Computed values

r²SCAN + Landauer transport predicts that Al substituting for Ni at the asymmetric 52.2° grain boundary (3 -4 0)/(2 -11 10) (Σ75) in CsCl-type NiAl (lowest arrangement found, 6.5 antisite atoms per nm²) (remark: this method missed its lab check on pure metals' clean boundaries; may depend on the cell's size; may not be converged) has a specific resistance of 0.978 fΩ m², a mean electron reflection probability (incident from the (3 -4 0) grain) of 50.0 %, a mean electron reflection probability (incident from the (2 -11 10) grain) of 50.4 % and a Landauer conductance per area of 0.5131 ×10¹⁵ S/m².